Computed values

Task: estimate the PET-OMAD-S (machine-learned potential) result for the Sc(Hf) defect (site 2 of 3) in Hf3Ta2NbC6 (P3m1) (substitution level 1/9).
Answer: substitution energy 0.74 eV

Task: estimate the r²SCAN result for the (100) surface of NiCu2Si (I-4m2) (3.6 Å thin film).
Answer: work function 4.40 eV

Task: estimate the r²SCAN result for the Se(S) defect in Zn3STe2 (P6_3mc) (substitution level 1/8).
Answer: lattice constant a 4.165 Å, lattice constant c 20.49 Å, mean distance from the doped site to its 4 nearest neighbours 2.529 Å and change in volume per atom 0.540 %

Task: estimate the HSE result for LiSr4B3N6 (Im-3m).
Answer: theoretical band gap 3.21 eV

Task: estimate the HSE06+D3(BJ) result for the Ta(i) (q = 0) defect in HfTaSSe3 (P3m1) (24 atoms/cell).
Answer: density of states within about 0.4 eV of the Fermi level 0.349 states/eV per atom

Q: What does HSEsol give for the Ga(Al) (q = 0) defect (3-fold site) in Ga5Al2N5P2 (P1) (28 atoms/cell)?
A: The theoretical widest gap near the Fermi level is 0.813 eV and the theoretical gap between filled and empty levels is 0.813 eV.

Task: estimate the HSE result for the (010) surface of Ba3Mg2As4 (C2/m) (6.8 Å thin film).
Answer: ionization potential 3.08 eV

Q: What does GGA-PBEsol give for NbPtGe (P-6m2)?
A: The bulk modulus is 213 GPa.

Q: What does r2SCAN+D3(BJ) give for a sheet of 4H-AgI (P63mc) (2 layers)?
A: The electron affinity is 3.73 eV.

Q: What does SevenNet-l3i5 (machine-learned potential) give for CuBSe2 (Pna2_1)?
A: The bulk modulus is 71 GPa.

Q: What does BEEF-vdW give for SnSi3 (P-4m2)?
A: The theoretical gap between filled and empty levels is 0.168 eV.

Q: What does HSE06+D3(BJ) give for the Al(Nb) defect in Zr3NbTe8 (R-3m) (substitution level 1/4)?
A: The density of states within about 0.4 eV of the Fermi level is 0.320 states/eV per atom.